Calculated properties

HSE06 predicts that monoclinic InGaAl2Sb4 (space group Cm) has a lowest zone-center optical phonon frequency (negative if imaginary) of 42.81 cm^-1.

r2SCAN+D3(BJ) predicts that triclinic VNIBr3 (space group P-1) (on the lattice of VNICl3) has a lowest zone-center optical phonon frequency (negative if imaginary) of 42.40 cm^-1.

PBEsol predicts that tetragonal Ba2GeO4 (dibarium germanate) (space group I4/mmm) (+1% uniaxial strain along [001]) has a lowest zone-center optical phonon frequency (negative if imaginary) of 101.2 cm^-1.

r2SCAN predicts that orthorhombic LaLuCo2Si2 (space group Imma) (+1.2% uniaxial strain along [100]) has a lowest zone-center optical phonon frequency (negative if imaginary) of 91.52 cm^-1.

SevenNet-l3i5 (machine-learned potential) predicts that monoclinic Cs2KRbAu2P2 (space group Pm) (at 8 GPa) has a lowest zone-center optical phonon frequency (negative if imaginary) of 57.46 cm^-1.

HSE06 gives cubic MgY3N (space group Pm-3m) (-1.5% biaxial strain in the (001) plane) a lowest zone-center optical phonon frequency (negative if imaginary) of 114.8 cm^-1.

PET-OMat-S (machine-learned potential) gives orthorhombic WNiB (space group Cmcm) a lowest zone-center optical phonon frequency (negative if imaginary) of 142.2 cm^-1.

PBEsol predicts that rhombohedral CaSnO3 (calcium metastannate) (space group R3c) has a lowest zone-center optical phonon frequency (negative if imaginary) of 173.1 cm^-1.

r2SCAN predicts that ZnSiN2 (space group I-42d) (+3% biaxial strain in the (110) plane) has a lowest zone-center optical phonon frequency (negative if imaginary) of 168.9 cm^-1.

PET-OMat-S (machine-learned potential) gives cubic manganese hexafluorozirconate (space group Fm-3m) (+1% biaxial strain in the (001) plane, other dimensions held) a lowest zone-center optical phonon frequency (negative if imaginary) of 44.99 cm^-1.

PBEsol gives hexagonal Ni6InSb (space group P-6m2) a lowest zone-center optical phonon frequency (negative if imaginary) of 101.2 cm^-1.

r2SCAN gives tetragonal ZnCdHg2Te4 (space group P-42m) a lowest zone-center optical phonon frequency (negative if imaginary) of 16.14 cm^-1, a κ_l,avg (300 K) of 1.189 W m-1 K-1, a κ_lat ⊥ c at room temperature of 1.307 W m-1 K-1 and an isotopically pure lattice thermal conductivity κ_pure at room temperature, averaged over x, y and z of 1.193 W m-1 K-1.